First-principles data

[HSE06 on r²SCAN geometries] InGaZnO4 (amorphous, quench rate = 270 K/ps), Zn atom (bonded to 5 O at 2.05 to 2.11 Å), undefected host, quenched structure no. 7 (remark: such values missed their lab check; a learned potential made the glass): electric quadrupole interaction constant C_Q(⁶⁷Zn) = 14.6 MHz
[LAK on r²SCAN geometries] a-Ga-Zn-O (cation ratio Ga:Zn = 1:1), Zn atom (bonded to 4 O; 3.40 Å from the defect) at interstitial H (charge -1; as a hydroxyl; nearest metals Ga at 2.4 Å, Zn at 2.4 Å, Ga at 2.7 Å, Ga at 2.8 Å and Ga at 2.8 Å) (remark: such values missed their lab check; a learned potential made the glass; metals trap two of the electrons, and in HSE06 such forms are almost never as stable as charge +1; includes a lasting rearrangement of the glass): electric quadrupole interaction constant C_Q(⁶⁷Zn) = 15.2 MHz